Simulation summary

[r2SCAN] Mg2HfGeSe6 (space group R3, #146) (remark: without LO-TO splitting): highest-frequency Γ mode without LO–TO splitting = 241 cm⁻¹
[vdW-DF-C09] lithium cadmium titanium carbide Li2CdTi6C3 (space group Cm, #8) (remark: doubtful: it includes the strain energy of another functional's geometry): alloy formation enthalpy from the R3m parent compounds LiTi2C and CdTi2C = -22.81 meV/atom